Computed values

| Crystal | System | Method | Remark | Result |
|---|---|---|---|---|
| ZrO2 (polar orthorhombic Pca2₁) doped with Sc on 6.25% of the cation sublattice and charge-balanced by vacancies on 1.56% of O sites | (001) film, in-plane biaxial strain +1%, a single quasi-random Zr30Sc2O63 configuration | r²SCAN+rVV10 | not checked against measurements | a 5.313 Å; cell parameter b 5.111 Å; lattice constant c 5.063 Å |
| Mg and Mo co-doped wurtzite GaN (25% and 8.33% of cation sites, respectively) | zero pressure, one Ga32Mg12Mo4N48 SQS | r²SCAN+rVV10 | not checked against measurements | a 3.250 Å; lattice constant c 5.209 Å |
| In-substituted GaN in the layered hexagonal phase, kept flat, with In at 8.33% cation-site occupancy | zero pressure, one Ga44In4N48 SQS | LDA | not checked against measurements | a 3.311 Å; lattice constant c 4.710 Å |
| (111) SrTiO3/SrSnO3 perovskite SL | alternating 3 and 1 cation layers, zero stress, space group C2/m, pseudocubic axes with a ≤ b ≤ c | r²SCAN+rVV10 | not checked against measurements | lattice constant a 3.920 Å; unit-cell edge length b 3.938 Å; lattice parameter c 3.938 Å; V/f.u. 60.78 Å3; mean metal–anion–metal bridging angle between octahedra 168.6 deg; largest cell-angle deviation Δθ_max from 90° 0.3 deg |
| ZrO2 (polar orthorhombic Pca2₁) doped with Y on 6.25% of the cation sublattice and charge-balanced by vacancies on 1.56% of O sites | zero pressure, one Zr30Y2O63 SQS | PBEsol | - | a 5.265 Å; cell parameter b 5.066 Å; lattice constant c 5.099 Å |
| O-deficient perovskite SrTiO3 with 1 O-site vacancy and 2 O-site N per 8 f.u. | most favorable arrangement found, cell and ions relaxed, space group P1, referred to pseudo-cubic axes a ≤ b ≤ c | LDA | not checked against measurements | lattice constant a 3.856 Å; unit-cell edge length b 3.864 Å; lattice parameter c 3.870 Å; V/f.u. 57.66 Å3; mean metal–anion–metal bridging angle between octahedra 170.5 deg; largest cell-angle deviation Δθ_max from 90° 0.1 deg |
| w-Al0.67Sc0.33N with Mg at 12.5% of the metal sites and charge-balancing vacancies at 4.17% of the N sites | zero pressure, one Al26Sc16Mg6N46 SQS | r²SCAN+rVV10 | not checked against measurements | a 3.332 Å; lattice constant c 4.893 Å |
| perovskite-phase LaLuO3 | film orientation: (001), biaxial strain: +2%, SG: P21/m, axes: pseudocubic, a ≤ b | LDA | not checked against measurements | lattice constant a 4.187 Å; unit-cell edge length b 4.187 Å; lattice parameter c 4.044 Å; V/f.u. 70.85 Å3; mean metal–anion–metal bridging angle between octahedra 142.4 deg; largest cell-angle deviation Δθ_max from 90° 1.9 deg |